bare Ta(110) surface, F atom (bonded to 3 Ta of the surface; one of 4 alike) of reacted hexafluorobutadiene (split into 4 × F (on Ta) and C4F2 (on Ta)), adsorbed at an areal density of 0.81/nm² by r2SCAN ΔSCF on r2SCAN+rVV10 geometries (remark: its lab check passed, but had no case like this; other products may be lower) → binding energy of the F 1s photoemission line (zero at the Fermi level, calibrated using one measured line) 685.31 eV
bare, unpassivated (001) surface of the monoclinic polymorph of HfO2, F atom (bonded to B, and to Hf of the surface; F-B 1.45 Å, F-surface Hf 2.29 Å) of intact adsorbed BF3, adsorbed at an areal density of 0.95/nm² by r2SCAN ΔSCF on r2SCAN+rVV10 geometries (remark: its lab check passed, but had no case like this; the surface is metastable, as it has a lower form; partly dissociated, with a bond stretched by over 18%; at best metastable, as a reacted form is lower; a bond of the surface opens) → BE(F 1s) relative to E_vac of the surface prior to adsorption (single-line experimental calibration) 692.20 eV
clean c-TaN(100) with a distorted structure, F atom (bonded to B, and to Ta of the surface; one of 2 alike) of intact adsorbed BF3, adsorbed at an areal density of 0.65/nm² by PBEsol ΔSCF on r2SCAN+rVV10 geometries (remark: its lab check passed, but had no case like this; the thin slab distorts; the surface is metastable, as it has a lower form; the slab is probably too thin, so it may be 0.4 eV off) → binding energy of the F 1s photoemission line (zero at the Fermi level, calibrated using one measured line) 686.94 eV
hydroxylated hexagonal La2O3(0001), with 10.0 OH per nm², F atom (in F5W; bonded to W, and to La of the surface) of the adsorbed product of the step O-H* + WF6 → O-WF5* + HF, coverage 0.83 per nm² by PBEsol ΔSCF on r2SCAN+rVV10 geometries (remark: its lab check passed, but had no case like this; one of several forms of this termination; the surface is metastable, as it has a lower form; the product may have lower forms; a little less sure, as it converged slowly) → BE(F 1s) relative to E_vac of the surface prior to adsorption (single-line experimental calibration) 687.66 eV